Simulation summary

With r²SCAN, we obtain for orthorhombic Sc3PtC [Imma, #74] an imaginary dielectric function ε2 (interband only) at 3 eV of 10 and an imaginary dielectric function ε2 (interband only) at 5 eV of 8.7.
Calculations on hexagonal Y3PdPtAgIn3 [P-6, #174] with r²SCAN yield an imaginary dielectric function ε2 (interband only) at 0.5 eV of 20, an imaginary dielectric function ε2 (interband only) at 0.75 eV of 16, an imaginary dielectric function ε2 (interband only) at 1 eV of 24, an imaginary dielectric function ε2 (interband only) at 1.25 eV of 40, an imaginary dielectric function ε2 (interband only) at 1.5 eV of 30 and an imaginary dielectric function ε2 (interband only) at 2 eV of 21.
Calculations on YbZrAs2 [R-3m] with r²SCAN yield an imaginary dielectric function ε2 (interband only) at 0.5 eV of 37, an imaginary dielectric function ε2 (interband only) at 0.75 eV of 35, an imaginary dielectric function ε2 (interband only) at 1 eV of 20, an imaginary dielectric function ε2 (interband only) at 1.25 eV of 11, an imaginary dielectric function ε2 (interband only) at 1.5 eV of 12 and an imaginary dielectric function ε2 (interband only) at 2 eV of 13.
Calculations on hexagonal LiMgCd6 [P-6m2, #187] with r²SCAN yield an imaginary dielectric function ε2 (interband only) at 3 eV of 5.7 and an imaginary dielectric function ε2 (interband only) at 5 eV of 1.2.
Calculations on NdNiC2 [Amm2] with r²SCAN yield an imaginary dielectric function ε2 (interband only) at 3 eV of 10 and an imaginary dielectric function ε2 (interband only) at 5 eV of 5.7.
Calculations on orthorhombic TaNiTe5 [Cmcm, #63] with r2SCAN+rVV10 yield an imaginary dielectric function ε2 (interband only) at 0.5 eV of 37, an imaginary dielectric function ε2 (interband only) at 0.75 eV of 32, an imaginary dielectric function ε2 (interband only) at 1 eV of 27, an imaginary dielectric function ε2 (interband only) at 1.25 eV of 19, an imaginary dielectric function ε2 (interband only) at 1.5 eV of 15 and an imaginary dielectric function ε2 (interband only) at 2 eV of 14.
With r²SCAN, we obtain for Hf4CS5 [C2/m] an imaginary dielectric function ε2 (interband only) at 0.5 eV of 5.5, an imaginary dielectric function ε2 (interband only) at 0.75 eV of 1.4, an imaginary dielectric function ε2 (interband only) at 1 eV of 0.49, an imaginary dielectric function ε2 (interband only) at 1.25 eV of 0.83, an imaginary dielectric function ε2 (interband only) at 1.5 eV of 0.99 and an imaginary dielectric function ε2 (interband only) at 2 eV of 9.1.
Calculations on monoclinic La3Ni2Zn2 [C2/m, #12] with r²SCAN yield an imaginary dielectric function ε2 (interband only) at 0.5 eV of 72, an imaginary dielectric function ε2 (interband only) at 0.75 eV of 50, an imaginary dielectric function ε2 (interband only) at 1 eV of 40, an imaginary dielectric function ε2 (interband only) at 1.25 eV of 33, an imaginary dielectric function ε2 (interband only) at 1.5 eV of 24 and an imaginary dielectric function ε2 (interband only) at 2 eV of 17.